Simulation summary

Task: estimate the optB86b-vdW on r2SCAN geometries result for tantalum diffusion by exchange with a vacancy in NNb (space group P-6m2) (substitutional on the Nb site, paired with a Nb vacancy, chemical potentials limited by the elemental phases or spontaneous vacancy formation, competing compounds neglected) (remark: the same calculation in r2SCAN missed its lab check; diffusion in real samples may be far faster).
Answer: Ea for diffusion, equilibrium cv, Nb-rich 6.84 eV and Ea for diffusion, equilibrium cv, N-rich 4.17 eV

Q: What does RPBE on r2SCAN geometries give for Ag migration by the vacancy mechanism in RhSi (space group Pnma) (on Rh's site, paired with a vacancy of Rh, axes b < a < c, rich limits set by the pure elements or spontaneous vacancies, ignoring other compounds) (remark: the same calculation in r2SCAN missed its lab check; an upper bound; diffusion in real samples may be far faster)?
A: The Ea for diffusion, equilibrium cv, Rh-rich is 5.21 eV and the Ea for diffusion, equilibrium cv, Si-rich is 3.63 eV.